Calculations on the reaction Al-O + HF → Al-F + H-O of one molecule with one Al-O bond in glassy HfAl2O5 (for one 1.85 Å Al–O bond chosen for its low-energy transition state, attacked Al coordinated by 5 O, leaving O by 3 Al, Al–O–Al angles 95° and 125° to that bond) with r²SCAN+rVV10 (remark: this method missed its lab check on reaction energies; a learned potential made the glass; other bonds change too; the search is unsure in glasses with a metal; the molecule falls apart with no barrier; the attacked bond doesn't fully break) yield a G(products) − G(reactants) at 25 °C with each gas at 1 bar of -0.32 eV, a G(products) − G(reactants) at 400 °C with each gas at 1 bar of 0.27 eV and a G(products) − G(reactants) at 900 °C with each gas at 1 bar of 1.02 eV.